Calculated properties

At the RPBE//r2SCAN+rVV10 level, the reaction Ta(NMe2)5 → C10H29N5Ta* + H* (by C-H scission; Ta(NMe2)5 = pentakis(dimethylamido)tantalum) on bare (111) face of copper (0.88 nm² cell) (remark: r2SCAN+rVV10 missed its lab check on barriers; crowded by its periodic images) shows an activation barrier (from the adsorbed state) of 0.77 eV and a transition-state energy (relative to the separated reactants) of 1.50 eV.
According to r2SCAN+rVV10 with PBEsol's Born charges and ε∞, TiO2 in its rutile form ((101) film strained 25% of the way to the lattice of SnO2, space group P1, the ideal rutile cell's axes, single domain at 0 K and fixed strain) (remark: this method missed its lab check; its symmetry isn't settled; undoped rutile TiO2 comes out much too soft) has a lowest principal static permittivity of 217, a middle principal static permittivity of 249 and a highest principal static permittivity of 560.
At the DFT-LDA level, perovskite (SrTiO3)_4 containing 1 substitutional C at Ti positions (stress-free, space group P1, pseudocubic axes a ≤ b ≤ c) (remark: not checked against measurements; omits the quantum motion that keeps real SrTiO3 non-polar; includes local shifts around the defects) shows a mean polar displacement of Ti along a of 0.100 Å, a mean polar displacement of Ti along b of 0.122 Å and a mean polar displacement of Ti along c of 0.065 Å.
At the harmonic transition-state theory on rev-vdW-DF2 level, SiH3OC(CH3)(CHC(CH3)(O))* → SiH2OC(CH3)(CHC(CH3)(O))* + H* on the Si-terminated IrSi(011) surface (b < a < c) (remark: this method missed its lab check on barriers; a lower, chelated state may have been missed; the saddle has no imaginary mode on a rigid slab; it probably has a faster way to split; the saddle is mainly another motion than the bond's breaking) shows a log10 of the forward rate constant in s⁻¹ (200 °C) of 12.2, a log10 of the forward rate constant in s⁻¹ (300 °C) of 12.2 and a log10 of the forward rate constant in s⁻¹ (400 °C) of 12.2.